otherwise H-covered Si(001)-2×1 with rebonded SB steps, reaction SiH2Cl* + H* → SiH2* + HCl(g) (elimination from an adsorbed fragment; the group's Cl leaves with the other site's H, and its Si atom bonds to that site) at two neighbouring rebonded atoms at a step's foot (Si-SiH2Cl and Si-H), 4.73 nm² cell
functional: transition-state theory on ωB97M-V//r²SCAN+rVV10 with a CCSD(T) cluster correction
remark: not checked against measurements
log10 of the rate constant of crossing the barrier in s⁻¹ (400 °C): -9.9
log10 of the rate constant of crossing the barrier in s⁻¹ (600 °C): -4.7
log10 of the rate constant of crossing the barrier in s⁻¹ (800 °C): -1.3
log10 of the rate constant of crossing the barrier in s⁻¹ (1000 °C): 1.0